Calculated properties

Calculations on Zn2N (space group P42/mnm) with LDA yield a computed energy gap of 0.00 eV.
Calculations on Ti5In4Ge (space group P4/mmm) with PBEsol yield a formation energy from the elements of -0.28 eV/atom.
Calculations on C<sub>12</sub>H<sub>4</sub>F<sub>4</sub>Br<sub>2</sub>O<sub>2</sub> (space group #2) with r2SCAN+D3(BJ) yield a bulk modulus of 11 GPa.
With rVV10, we obtain for OsS<sub>2</sub>Cl<sub>12</sub> (space group #12) (same cell size and shape as OsS<sub>2</sub>Br<sub>12</sub>) (remark: doubtful: the result may have an error that comes from the set-up or the analysis) a largest local spin magnetic moment μ<sub>spin</sub> of 1.261 μB.
Calculations on Sr3Mg2P4 (space group C2/m) (-1% biaxial strain in the (100) plane) with r2SCAN yield a total energy per atom referenced to zero strain of 2.047 meV atom⁻¹ and an average in-plane stress (tensile positive) of -1.292 GPa.
With TPSS, we obtain for Ag<sub>3</sub>Ta<sub>5</sub> (space group #12) ((010) plane strained biaxially by +1.6%) a mean density of states in a window of roughly ±0.2 eV centred on E<sub>F</sub> of 0.858 states/eV per atom.
Calculations on TaSr<sub>2</sub>NO<sub>3</sub> (space group #71) ((001) plane strained biaxially by +1.5%) with N12 yield a computed minimum direct energy gap of 0.736 eV.
With r2SCAN, we obtain for LaO2 (space group C2/m) a formation energy from the elements of -3.22 eV/atom.
Calculations on Pb<sub>7</sub>STe<sub>6</sub> (space group #12) with sX-LDA yield a computed energy gap of 0.82 eV.
With HSE12s, we obtain for AlCuNb (space group #74) a mean density of states in a window of roughly ±0.2 eV centred on E<sub>F</sub> of 0.422 states/eV per atom.
With PET-OMat-S (machine-learned potential), we obtain for Ni<sub>7</sub>Fe (space group #187) a cell volume per atom of 10.9 Å³/atom.
Calculations on PtCo<sub>8</sub> (space group #139) with PBEsol yield a softest optical mode frequency at q = 0 (negative if unstable) of 127.5 cm-1.